DFT results

[PBEsol ΔSCF on r²SCAN+rVV10 geometries] bare monoclinic HfO2(001), O atom (bonded to H and C, and to Hf of the surface; donating an H bond to O) of intact adsorbed HCOOH, coverage 0.95 per nm² (remark: not checked against measurements; the surface is metastable, as it has a lower form; at best metastable, as a reacted form is lower; a bond of the surface opens): core-level O 1s binding-energy shift (relative to O bonded to H and C in gaseous HCOOH) = -1.88 eV